NiRuPt2 (Pmmm) by DFT (r2SCAN) -> field gradient Vzz (Pt) 4.84 ×10²¹ V/m², field gradient's asymmetry (Pt) 0.02
rhombohedral strontium palladium platinum boride (Sr<sub>3</sub>PdPt<sub>6</sub>B<sub>2</sub>) (R-3m) by DFT (r2SCAN) -> field gradient Vzz (B) -0.22 ×10²¹ V/m², quadrupole coupling size (B) 0.218 MHz, highest NQR line (B) 0.109 MHz
tetragonal lanthanum nickel iridium germanide (LaNiIrGe<sub>2</sub>) (P4/nmm) by DFT (r2SCAN) -> field gradient Vzz (Ir) 6.21 ×10²¹ V/m², field gradient's asymmetry (Ir) 0.00, quadrupole coupling size (Ir) 122 MHz, highest NQR line (Ir) 61.2 MHz
monoclinic platinum rhodium telluride (PtRh<sub>5</sub>Te<sub>12</sub>) (C2/m) by r2SCAN+rVV10 -> field gradient Vzz (Pt) 4.61 ×10²¹ V/m², field gradient's asymmetry (Pt) 0.03
orthorhombic intermetallic EuAu<sub>2</sub> (Imma) by DFT (r2SCAN) -> field gradient Vzz (Au) 20.5 ×10²¹ V/m², field gradient's asymmetry (Au) 0.15
rhombohedral intermetallic Ca<sub>3</sub>NiPd<sub>6</sub>Pt<sub>2</sub> (R-3m) by DFT (r2SCAN) -> field gradient Vzz (Ni) -0.33 ×10²¹ V/m², field gradient's asymmetry (Ni) 0.00, quadrupole coupling size (Ni) 1.29 MHz, highest NQR line (Ni) 0.647 MHz
orthorhombic intermetallic Pt<sub>2</sub>AuZn<sub>8</sub> (Immm) by DFT (r2SCAN) -> field gradient Vzz (Au) -8.72 ×10²¹ V/m², field gradient's asymmetry (Au) 0.41, quadrupole coupling size (Au) 115 MHz, highest NQR line (Au) 59.3 MHz
tetragonal zirconium titanium gold oxide (ZrTi<sub>2</sub>AuO) (P4/mmm) by DFT (r2SCAN) -> field gradient Vzz (Au) 6.89 ×10²¹ V/m², field gradient's asymmetry (Au) 0.00, quadrupole coupling size (Au) 91.1 MHz, highest NQR line (Au) 45.6 MHz